According to PET-OMAD-S (machine-learned potential), rocksalt MgS in Fm-3m (under biaxial strain of +2% in the (001) plane, other dimensions fixed) has an energy relative to the unstrained cell of 7.121 meV/atom and a mean in-plane stress, positive in tension of 3.127 GPa.
According to HSE06, monoclinic Al2B3N5 in Cm has a calculated smallest direct gap of 4.312 eV.
At the r²SCAN level, KNaAl2Te4 in I422 (+3% uniaxial strain along [001], other dimensions held) (remark: without LO-TO splitting) shows a highest zone-center phonon of 333 cm-1.
At the PET-MAD-S 1.6 (machine-learned potential) level, trigonal In5GaN6 in P3m1 (+0.5% [0001] uniaxial strain) shows an energy relative to the unstrained cell of 0.242 meV/atom and a uniaxial stress, positive in tension of 1.020 GPa.